Mg2CuAlSe4 in I-42m was studied in DFT-r2SCAN (remark: without LO-TO splitting), where its highest-frequency Γ mode without LO–TO splitting equals 349 cm-1.
Within rVV10, GaAl$_{2}$InTeSe$_{3}$ in Cm is found to have a m$_{e}$* of 0.13 m_e.
MgCdSSe in P3m1 was studied in evGW0@r²SCAN, where its computed band gap equals 2.59 eV.
Within HSE12s, AlAgZr in Amm2 is found to have a volume per atom of 18.7 Å3/atom.
Al$_{7}$GaSr$_{2}$ in P$\bar{4}$m2 was studied in DFT (LDA), where its enthalpy of formation equals -0.27 eV/atom.
Cu$_{2}$LaGeSi in I4mm was studied in DFT-PBEsol, where its B$_{0}$ equals 113 GPa.
Within HSE12, CuPb$_{2}$S$_{3}$ in Immm is found to have a frequency of the lowest Γ-point optical mode (negative values denote imaginary frequencies) of -41.92 cm-1.
CO$_{2}$ in P4$_{2}$/mnm was studied in r²SCANh, where its computed band gap equals 8.09 eV.
Within DFT-r2SCAN, Ni$_{2}$Ti in Cmcm (uniaxial strain ε = -1% along [010]) is found to have an a of 7.771 Å, a b of 4.414 Å, a c-axis length of 4.223 Å, a crystal density of 7.577 g cm⁻³, an average distance from each atom to its closest neighbor of 2.434 Å and a shortest Ni–X distance (X in the first shell) of 2.434 Å.
NaHS in I4/m (under biaxial strain of +2.4% in the (001) plane, other dimensions fixed) was studied in PBEsol+D3, where its energy relative to the unstrained structure equals 2.807 meV atom⁻¹ and its mean in-plane stress σ$_{∥}$ (positive = tensile) equals 1.374 GPa.
W$_{3}$Ta$_{2}$Ti in Cmm2 was studied in DFT-r2SCAN, where its electronic density of states near the Fermi level (within about 0.2 eV) equals 0.939 states/eV per atom, its Drude ħω_p (rms average over x, y and z) equals 5.663 eV and its (ρλ)_avg over directions equals 8.051 10⁻¹⁶ Ω m².
Within DFT (LDA), Hf3TiPd2 in P4mm is found to have a volume per atom of 17.5 Å3/atom.
Within DFT-HSE06, AlGaN$_{2}$ in R$\bar{3}$m (at p = 6 GPa) is found to have a computed band gap of 3.95 eV.
Ge$_{2}$Y$_{2}$S$_{5}$ in P$\bar{3}$m1 was studied in LDA (VWN), where its harmonic mean of the directional hole effective masses equals 0.960 m_e.
Within SCAN+rVV10, Be$_{5}$STe$_{4}$ in Imm2 is found to have a m$_{e}$* of 0.37 m_e.
Al$_{5}$NiHf in P4/mmm was studied in r²SCAN-L, where its electronic density of states near the Fermi level (within about 0.2 eV) equals 0.332 states/eV per atom.
Within PET-OMAD-S+D3(BJ) (machine-learned potential), Zn5Se2Te3 in R3m (remark: without LO-TO splitting) is found to have a highest-frequency Γ mode without LO–TO splitting of 233 cm-1.
Within PBEsol on HSE06 bands + SOC, AlB$_{2}$P$_{2}$As in I$\bar{4}$m2 ((001) biaxial strain, ε = -1%) (remark: doubtful) is found to have a direction-averaged μ$_{e}$ at 300 K of 621.1 cm²/(V s), a directionally averaged electron mobility in the plane of the applied strain at T = 300 K of 521.4 cm²/(V s), a directionally averaged hole mobility at 300 K of 1063 cm²/(V s), a hole mobility at 300 K averaged over directions in the strained plane of 1087 cm²/(V s) and a hole mobility μ$_{⊥}$ at 300 K (perpendicular to the strain plane) of 1016 cm²/(V s).
K$_{2}$RbH$_{3}$ in Immm was studied in DFT-r2SCAN, where its volume per atom equals 25.3 Å3/atom.
Within PET-OMAD-S (machine-learned potential), SnAuAg in R$\bar{3}$m is found to have a frequency of the lowest Γ-point optical mode (negative values denote imaginary frequencies) of 34.62 cm-1.
Cu$_{2}$Sc$_{2}$Sr$_{3}$O$_{5}$Se$_{2}$ in I4/mmm was studied in DFT-r2SCAN, where its m$_{e}$* equals 0.34 m_e.
Within DFT-HSE06, CuGaI4 in I-4 (at 1.5 GPa) is found to have a frequency of the lowest Γ-point optical mode (negative values denote imaginary frequencies) of 43.50 cm-1.
Within PET-OMat-S (machine-learned potential), RuZrS in F$\bar{4}$3m is found to have an enthalpy of formation of -0.56 eV/atom.
Within LDA+SOC, Mg4TaNbN6 in C2 is found to have a computed band gap of 1.33 eV.
Within DFT-PBEsol, Li3TaSe2Te2 in Cmm2 (-0.75% uniaxial strain along [010]) is found to have a volume per atom of 32.0 Å3/atom.
ScIrRhGa in F-43m (on the lattice of ScIrCoGa) was studied in MACE-MPA-0 (machine-learned potential), where its frequency of the lowest Γ-point optical mode (negative values denote imaginary frequencies) equals 165.8 cm-1.
Within DFT-r2SCAN, Ni$_{3}$Ca$_{2}$ in P$\bar{3}$m1 is found to have a volume per atom of 22.2 Å3/atom.
Ge$_{5}$Si$_{3}$ in Pm was studied in DFT-HSE06, where its enthalpy of formation equals 0.03 eV/atom.
SnTi$_{3}$O$_{8}$ in C222 was studied in DFT-HSE06, where its crystal density equals 4.532 g cm⁻³, its average distance from each atom to its closest neighbor equals 1.933 Å, its a equals 5.370 Å, its b equals 9.913 Å, its c-axis length equals 5.373 Å and its mean nearest-neighbour (NN) distance of titanium for a coordination number of 6 equals 1.955 Å.
HgCaO$_{2}$ in R$\bar{3}$m was studied in DFT-r2SCAN, where its enthalpy of formation equals -1.92 eV/atom.
Within rev-vdW-DF2, BN in Fmm2 ((010) biaxial strain, ε = +2%) is found to have a frequency of the lowest Γ-point optical mode (negative values denote imaginary frequencies) of 750.6 cm-1.
Within DFT-r2SCAN, Mg3BN3 in P63/m (remark: without LO-TO splitting) is found to have a highest-frequency Γ mode without LO–TO splitting of 1003 cm-1.